Compound  Symmetry  Theory  Remark  Lowest optical-branch frequency at the BZ center (negative for an imaginary mode) [1/cm]
In3Al2P3Sb2  R3m  r2SCAN meta-GGA  -  30.76
GaBNAs  P-6m2  MACE-MPA-0+D3(BJ) (machine-learned potential)  doubtful: it relaxed to a cell whose proportions differ from the given one's by over 8%  -195.6
AgPS  Pnma  SevenNet-0 (machine-learned potential)  -  19.87
Be3ZnS3Se  P3m1  r2SCAN meta-GGA  -  78.54